formula & case & theory & remark & result \\
\hline
bixbyite Y2O3 & Ge interstitial migration, path: the lowest for long-range travel, charge 0 & r²SCAN & not checked against measurements & activation energy for migration 0.83 eV \\
adsorbed Ru atom on Al-terminated RuAl(111) (CsCl type) & bulk-truncated surface, most stable termination & GGA-PBEsol & the same calculation in r2SCAN missed its lab check on pure metals' adatoms; this ideal face wouldn't be stable in equilibrium; uses lower magnetic states in which it wasn't relaxed & hopping barrier 1.28 eV; activation energy Q for diffusion, formation plus migration, at exact stoichiometry and 300 °C 1.61 eV \\